Computed values

CCSD(T)//ωB97X-D3(BJ) run on SiF4 + SiF2 → SiF3SiF3 (insertion, gas phase) finished: reaction enthalpy at 298 K = -110.0 kJ/mol
PW6B95-D3(BJ)//ωB97X-D3(BJ) (ωB97X-V for some structures) run on reaction W(CH3)6(g) + SiH3N(CH3)2(g) → W(N(CH3)2)(CH3)5(g) + SiH3CH3(g) (ligand exchange) (remark: not checked against measurements) finished: reaction enthalpy at 298 K = -69.4 kJ/mol
r2SCAN-D4//ωB97X-D3(BJ) run on gas-phase reaction of Ni(PF3)3 with CH3CH2I giving the oxidative-addition product Ni(C2H5)I(PF3)3 (remark: the same calculation in ωB97M-V missed its lab check on transition metals' reaction enthalpies; the path may end in a higher isomer of the product) finished: reaction enthalpy at 298 K = -74.8 kJ/mol
CCSD(T)//ωB97X-D3(BJ) run on vapor-phase ligand metathesis of ZrCl4 with BBr3 giving ZrBrCl3 and BBr2Cl (remark: not checked against measurements) finished: reaction enthalpy at 298 K = -10.1 kJ/mol